DFT results

crystal & space group & case & functional & computed band gap [eV] & experiment \\
\hline
KAs3O4Cl2 & P1, No. 1 & - & r²SCANh & 4.69 & - \\
CsInBiSb & Pc & - & HSE06 hybrid DFT & 1.00 & - \\
Y5CAs3 & P6_3/mcm, No. 193 & - & r2SCAN meta-GGA & 0.00 & - \\
white tin (Sn) & - & spin polarisation off & r2SCAN meta-GGA & 0.00 & Sn (I41/amd): band gap = 0 eV (a metal, no gap) \\
Fr2CdSnTe4 & I-42m, No. 121 & - & HSE06 hybrid DFT & 1.59 & - \\
Na2CuTe2 & Cmce, No. 64 & - & HSE06 hybrid DFT & 1.39 & - \\
Bi2Th3O8I2 & I4mm, No. 107 & - & HSE06 hybrid DFT & 2.51 & - \\
Lu2O3 & R-3c & no spin & HSE06 hybrid DFT & 5.87 & Lu2O3 (cubic, Ia-3): band gap = 5.8 eV \\